Computed values

With PBEsol ΔSCF on r²SCAN+rVV10 geometries, we obtain for a C atom (bonded to H, 2 C and Ru; one of 7 alike) of intact adsorbed RuCp2 on bare β-Si3N4(0001) (coverage 0.67 per nm²) (remark: not checked against measurements; the surface is metastable, as it has a lower form; partly dissociated, with a bond stretched by over 18%) a core-level C 1s binding-energy shift (relative to C bonded to H, 2 C and Ru in gaseous RuCp2) of 0.66 eV.
With rev-vdW-DF2, we obtain for one molybdenum atom incorporated on the titanium sublattice of Ti$_5$Si$_3$ at 0.2 Å below the Si/Ti-terminated (0001) face a perpendicular height of molybdenum measured from the outermost atoms of the clean surface of -0.52 angstrom, a shift of Mo from its lattice site of 0.51 angstrom, a shortest Mo–Si distance of 2.56 angstrom, a shortest Mo–Ti distance of 2.69 angstrom, a Bader charge on Mo of -0.38 e and a maximal displacement magnitude among host atoms of 0.09 angstrom.
Calculations on an Au monomer at a close-packed step on Rh(100) with r²SCAN+rVV10 (remark: this method missed its lab check on metal adatoms; the program warned about an electronic state; the slab's magnetism may be an artefact) yield an adsorption energy at the step foot, relative to the free atom (negative = bound) of -4.217 eV.
With PBE0-D3(BJ)/SMD//B3LYP-D4, we obtain for the aqueous cleavage of the Si-O bond of Si(OH)3-OCH3 (a cluster model of deposited SiO2) by water (helped by H3PO4) (plus 3 explicit H2O, etchant conc. 1 M, proceeding associatively) (remark: this method missed its lab check; the change with temperature is unreliable) a log₁₀(k$_{TST}$/s⁻¹) per bond (80 °C, [etchant] = 1 M) of 1.4 and a log₁₀(k$_{TST}$/s⁻¹) per bond (160 °C, [etchant] = 1 M) of 1.4.
Calculations on a vanadium interstitial defect in Ge (at the measured lattice, charge +2, spin 3/2, about Td symmetry, nucleus: Ge with 4 Ge at 2.44 Å, 5.02 Å from the atom with the most spin, mean of 4 alike) with DD-PBE0 on HSE06 geometries yield a Voronoi atomic spin population ρ of 0.014 electrons.
With r²SCAN, we obtain for $\mathrm{Pd_{i}}$ in quartz-type GeO$_2$ (in the lowest-energy configuration along its migration path) (remark: a rival form or path lies close; not checked against measurements) a relaxation volume at charge +2, Fermi level at the top of the valence band of 7.1 Å³ and a relaxation volume ΔV$_{rel}$ of the +2 charge state, Fermi energy at the conduction band edge of 20.4 Å³.
Calculations on a gain peak (mostly the antisymmetric deformation of CH3 bonded to Si) in the infrared difference spectrum (after less before, reacting groups only, field normal to the surface, 20 cm-1 line width) of the step O-H* + SiMe3(OEt) → O-SiMe2(OEt)* + CH4 on hydroxylated α-cristobalite SiO$_2$(101) (single silanols, 4.9 OH/nm²) (in-plane cell area of 1.6 nm²) with r²SCAN+rVV10 (remark: such values missed their lab check in r2SCAN+rVV10; the product may have lower forms) yield a harmonic vibrational frequency of 1446 cm-1.
Calculations on $\mathrm{Ca_{Ti}}$ in hexagonal Ti$_2$AlN [P6$_3$/mmc] with PBEsol on r²SCAN geometries (remark: not checked against measurements) yield a Ca impurity formation energy, referenced to bulk Ca and bulk Ti of 2.63 eV.
Calculations on an O atom (bonded to 1 In and 2 Ga; 2.89 Å from the defect) at an O vacancy holding one H (charge +1; as H on metal; the missing O was bonded to 1 In and 2 Ga; nearest metals Ga at 1.9 Å, In at 2.2 Å, Ga at 2.4 Å, Ga at 2.9 Å and Ga at 3.5 Å) in amorphous In-Ga-O with In:Ga = 1:1 with LAK on r²SCAN geometries (remark: such values missed their lab check; a learned potential made the glass) yield a ¹⁷O quadrupole coupling constant (C_Q) of 5.67 MHz.
Calculations on CNH$_2$ on Al-terminated ZrAl$_3$(110) with the ZrAl₃-type (D0₂₃) structure with rev-vdW-DF2 yield a shortest C–Al bond length between adsorbate and surface of 1.98 angstrom, an adsorbate C–N bond length of 1.33 angstrom and an adsorbate N–H bond length of 1.02 angstrom.
With PBEsol on r²SCAN geometries, we obtain for an extra Sc atom in organosilicate glass (SiCOH) with one methyl group to each Si (charge +2, Fermi level at mid-gap, mean over cells' lowest sites) (remark: not checked against measurements; the glass is a bond-switching model) a dissolution energy relative to bulk Sc of 1.35 eV and an insertion energy relative to an isolated Sc atom of -3.18 eV.
With LAK on r²SCAN geometries, we obtain for an O atom (bonded to 1 In and 2 Ga; 2.53 Å from the defect) at an O vacancy holding one H (charge +1; as H on metal; the missing O was bonded to 3 Ga; nearest metals Ga at 1.6 Å, Ga at 2.8 Å, Ga at 2.9 Å, In at 3.1 Å and Ga at 3.5 Å) in amorphous In-Ga-O with In:Ga = 1:2 (remark: such values missed their lab check; a learned potential made the glass) a ¹⁷O quadrupole coupling constant (C_Q) of 4.44 MHz.
Calculations on a C atom (bonded to 2 F and C, and to As of the surface) of intact adsorbed hexafluorobutadiene on bare, unpassivated (110) GaAs (coverage 0.74 × 10¹⁴ cm⁻²) with r²SCAN ΔSCF on r²SCAN+rVV10 geometries (remark: its lab check passed, but had no case like this) yield a C 1s BE (vs. E$_{vac}$ of the adsorbate-free surface, one-point calibration to experiment) of 294.06 eV.
With r²SCAN+rVV10, we obtain for the band of the O-H stretch of OH bonded to two Zn (one mode per cell) at the reacting site after the step O-H* + O-SiH2(NEt2)* → (O)2SiH2* + HNEt2 (earlier: SiH2(NEt2)2 binds at O-H and loses NEt2 as HNEt2) on a-InGaZnO$_4$ terminated by OH at an areal density of 6.9 nm⁻² (in-plane cell area of 1.2 nm²) (remark: one small patch, and a learned potential made the glass; the product may have lower forms) a bond length averaged over the stretching bonds of 0.964 angstrom and a longitudinal Cartesian force constant between the bonded atoms of 49.0 eV/Å².
With r²SCAN on HSE06 geometries, we obtain for a $\mathrm{Ag_{Zn}}$-$\mathrm{Na_{Zn}}$ pair in ZnO (charge -1, spin 1/2, about Cs symmetry, nucleus: Ag with 4 O at 2.02 to 2.26 Å, part of the defect and with the most spin) (remark: sensitive to the k-mesh) a Voronoi atomic spin population ρ of 0.369 electrons.
Calculations on an In atom (bonded to 5 O; 3.91 Å from the defect) at interstitial H (charge -1; as H on metal; nearest metals In at 2.0 Å, In at 2.1 Å, In at 2.4 Å, In at 2.8 Å and In at 3.3 Å) in non-crystalline In$_2$O$_3$ with LAK on r²SCAN geometries (remark: such values missed their lab check, which had only other elements; a learned potential made the glass; usually not the lowest form at this charge) yield a ¹¹⁵In NQCC (C_Q) of -303 MHz.
Calculations on the reaction Si-H + NH3 → Si-NH2 + H2 of one molecule with one Si-H bond in Si-rich hydrogenated amorphous silicon nitride (a-SiN:H, 13 at.% H, Si$_{52}$N$_{56}$H$_{16}$ supercell) (at one 1.48 Å bond picked as typical, with the attacked Si bonded to H at 1.48, N at 1.75, N at 1.77 and Si at 2.41 Å, and the leaving H to 1 Si) with rev-vdW-DF2 on r²SCAN+rVV10 geometries (remark: the same calculation in r2SCAN+rVV10 missed its lab check on reaction energies; the glass is a bond-switching model; other bonds change too) yield a reaction energy E$_{rxn}$ (w.r.t. the isolated molecule and bare glass, by-product outgassed, negative if downhill) of -0.31 eV.
With harmonic transition-state theory on rev-vdW-DF2, we obtain for the reaction Ru(cyclo[C(CHCH3)CHCHCHCH])(EtCp)* → Ru(EtCp)* + cyclo[C(CHCH3)CHCHCHCH]* on Ru(10-11) (remark: this method missed its lab check on barriers; an adsorbate's ring lies on the surface, and has nearly left its metal; close to its periodic image, so may depend on the cell's size; no saddle, and the path may rise further) a log10 k$_{fwd}$ (s⁻¹) at 200 °C of -0.3, a log10 k$_{fwd}$ (s⁻¹) at 300 °C of 2.2 and a log10 k$_{fwd}$ (s⁻¹) at 400 °C of 3.9.
With r²SCAN+rVV10, we obtain for Sb substituting for Si at the coincidence interface of tetragonal MoSi2(110) with two sheets of graphene (substituting on the most open Si site, one solute atom per 0.71 nm², matched at 4:13 surface cells, rotated by 13.9°, graphene strained by 2.1% and 1.8%) (remark: not checked against measurements; an idealized interface, with no sites tried inside the graphene) a segregation energy from substitutional solution in the MoSi$_2$ bulk (negative when the solute is bound) of -1.65 eV.
Calculations on the gas-phase protolysis ZrCl4 + PH3 → Zr(PH2)Cl3 + HCl with transition-state theory with Eckart tunneling on PW6B95-D3(BJ)//ωB97X-D3(BJ) (remark: the same calculation in ωB97M-V missed its lab check on rates) yield a log10 k at 100 °C (high-pressure limit, k in cm³ molecule⁻¹ s⁻¹) of -32.9, a log10 k at 200 °C (high-pressure limit, k in cm³ molecule⁻¹ s⁻¹) of -28.5, a log10 k at 300 °C (high-pressure limit, k in cm³ molecule⁻¹ s⁻¹) of -25.7 and a log10 k at 400 °C (high-pressure limit, k in cm³ molecule⁻¹ s⁻¹) of -23.6.
With LAK on r²SCAN geometries, we obtain for the metal atom (of those within 4 Å) whose 1s level changes most at interstitial H (charge +1) in amorphous Ga-Zn oxide (Ga:Zn = 5:1) (remark: such values missed their lab check; a learned potential made the glass; some sites include a lasting rearrangement of the glass) a mean absolute ⁶⁷Zn NQCC (C_Q) across 11 sites where that atom is Zn of 27.0 MHz, a lower end of the range of ⁶⁷Zn C_Q magnitudes across 11 sites occupied by zinc of 12.3 MHz, a ⁶⁷Zn NMR quadrupolar coupling magnitude abs(C_Q), highest of 11 Zn sites of 46.7 MHz, a site-to-site variation in the absolute ⁶⁷Zn quadrupole coupling constant C_Q (1σ, 11 zinc sites) of 12.7 MHz, a ⟨abs(C_Q)⟩ of ⁶⁷Zn over 3 sites bonded to 3 O of 43.0 MHz and a ⟨abs(C_Q)⟩ of ⁶⁷Zn over 5 sites bonded to 4 O of 25.5 MHz.
Calculations on an O atom (bonded to 4 Zn; 3.25 Å from the defect) at an O vacancy with one H 2.6 Å away (charge -1; as H on metal; the missing O was bonded to 2 In and 2 Zn; the metals nearest to the vacant site are In at 1.6 Å, In at 1.9 Å, Zn at 2.6 Å, Zn at 2.7 Å and Zn at 2.9 Å) in amorphous In-Ga-Zn oxide (In:Ga:Zn = 5:1:6) with LAK on r²SCAN geometries (remark: such values missed their lab check; a learned potential made the glass; it may ionize in a larger cell; metals trap two of the electrons, and in HSE06 such forms are almost never as stable as charge +1) yield a ¹⁷O quadrupole coupling constant (C_Q) of 1.96 MHz.
Calculations on the reaction SiH2I2* → SiH2I* + I* on Si-terminated CoSi2(111) precovered with 2.7 Me-amd per nm² (1.49 nm² cell, Me-amd: N,N'-dimethylacetamidinate) with r²SCAN+rVV10//rev-vdW-DF2 (remark: the same calculation in rev-vdW-DF2 missed its lab check on clean surfaces' barriers; the layer rearranges into a lower form than its reference; an adsorbed state may be short-lived; the layer has a lower arrangement that the search missed; the barrier may be too low, as DFT didn't follow the whole path) yield an activation barrier for the back reaction starting from separately adsorbed products of 1.84 eV.
With r²SCAN-D4/SMD//B3LYP-D4, we obtain for water-induced rupture of the Si–Si bond in the model SiGe cluster Si(OH)$_3$-Si(GeH$_3$)$_3$ in aqueous medium (microsolvated by 3 additional waters, in pure water, direct adduct-free channel) (remark: this method missed its lab check) a largest free energy barrier at 25 °C measured from the reactants or any preceding minimum of 73.9 kJ mol⁻¹ and a base-10 logarithm of the per-bond Eyring rate (s⁻¹) in neat water at 25 °C of -0.1.
Calculations on AlP (space group F-43m) doped with Be to 1.5×10²¹ cm⁻³ (6.25% substitution of Al) (periodic dopants in charge state q = 0, undoped lattice parameters from r2SCAN, w/o SOC) with r²SCAN (remark: not checked against measurements) yield a carrier group velocity at the Fermi surface divided by that of the pristine host band, corrected for the array's zone folding of 1.01, an unfolded spectral weight at the Fermi level of 91 %, a Be-projected weight of the band at E$_F$ of 2.3 % and a replaced-atom character of the undoped band at the Fermi surface of 1.1 %.
With r²SCAN, we obtain for an additional W atom dissolved in a-SiC:H (42% H) (charge state 0, ground-state site in each structural model, averaged over models) (remark: this method missed its lab check; the glass is a bond-switching model) a d$_{NN}$ of W of 1.69 angstrom.
With r²SCAN ΔSCF on HSE06 geometries, we obtain for a Ga atom (bonded to 4 N at 1.89 to 2.33 Å and 1 H at 1.94 Å; bonded to the added H; 4.3 Å into the Al0.25Ga0.75N from the interface at the N face (000-1) of GaN) at interstitial H (charge +1; 2.3 Å into the Al0.25Ga0.75N from the interface at the N face (000-1) of GaN) in a stack of pseudomorphic Al$_{0.25}$Ga$_{0.75}$N/GaN(0001) (remark: atoms' shifts narrowly missed their lab check; one small model of the interface; the alloy is an ordered stand-in) a Ga 2p binding energy shift with respect to the same atom without the defect of 1.08 eV.
Calculations on an O atom (bonded to 2 In and 2 Zn; 2.67 Å from the defect) at an O vacancy holding two H (charge 0; as two H on metals; the missing O was bonded to 4 In; nearest metals In at 2.2 Å, In at 2.3 Å, In at 2.4 Å, In at 2.8 Å and Zn at 3.0 Å) in In-Ga-Zn oxide (amorphous, 2:1:3 metal atomic ratio) with r²SCAN (remark: such values missed their lab check; a learned potential made the glass) yield a ¹⁷O quadrupole coupling constant (C_Q) of -1.61 MHz and a quadrupole asymmetry parameter η of 0.73.
Calculations on Zr on Sc's site in cubic Sc2O3 [Ia-3] (on the Sc site with 6 O neighbours at a mean 2.12 Å, net spin 1 μB at charge 0 and 0 μB at charge -1) with r²SCAN (remark: one charge is never the lowest (negative U); from an extrapolated curve; such values missed their lab check) yield an E$_{rel}$ (q = -1, from the q = 0 geometry) of 0.73 eV and an electron–phonon coupling strength (Huang–Rhys factor) in charge state -1, from the geometry of charge state 0 of 15.
Calculations on randomly distributed substitutional Mg on Ta sites in cubic Ta [Im$\bar{3}$m] (6.0 defects per 100 lattice sites) with r²SCAN on PBEsol geometries yield an approximate Ta share of the projected DOS at the Fermi level of 100 % and an approximate Mg share of the projected DOS at the Fermi level of 0.0 %.
Calculations on Ca migration by the vacancy mechanism in Ag [Fm-3m] (on Ag's site, paired with a vacancy of Ag) with optB86b-vdW on r²SCAN geometries (remark: the same calculation in r2SCAN missed its lab check on differences between solutes) yield a diffusion activation energy at the equilibrium vacancy concentration of 1.39 eV and a diffusion activation energy at constant vacancy concentration of 0.44 eV.
With ωB97X-D3(BJ), we obtain for the transition state of the gas-phase ligand exchange Cu(P(CH3)3)(acac) + BH3 → CuH(P(CH3)3) + BH2OC(CH3)(CHC(CH3)(O)) (singlet path; acac: acetylacetonate) a r(Cu–O) for the bond being broken of 2.66 angstrom, a Mayer bond order of the breaking Cu–O bond of 0.04, a r(B–H) for the bond being broken of 3.68 angstrom, a Mayer bond order of the breaking B–H bond of 0.00, a d(Cu–H) of the forming bond of 1.55 angstrom and a Mayer bond order of the forming Cu-H bond of 0.98.